Calculated properties

1. tetragonal La2OYZn (P4/mmm): DFT-r2SCAN width of the energy range where the principal components of Re ε differ in sign 0.00 eV, mean ε2 over 800–2500 nm (interband only, no Drude term) 25
2. hexagonal C2GaHf4Zn (P-6m2): DFT-r2SCAN width of the energy range where the principal components of Re ε differ in sign 0.00 eV, mean ε2 over 800–2500 nm (interband only, no Drude term) 27